Calculated properties

orthorhombic AgGaSr (Imm2)
functional: SCAN
remark: doubtful: it includes the strain energy of another functional's geometry
formation energy per atom: -0.46 eV atom⁻¹

rhombohedral magnesium zirconate (R-3)
functional: WC
formation energy per atom: -3.22 eV atom⁻¹

orthorhombic Pt5Ti (Cmmm)
functional: r2SCAN meta-GGA
formation energy per atom: -0.66 eV atom⁻¹

orthorhombic AgAu4Ba2Cd2Zn (C222)
functional: vdW-DF-C09
formation energy per atom: -0.44 eV atom⁻¹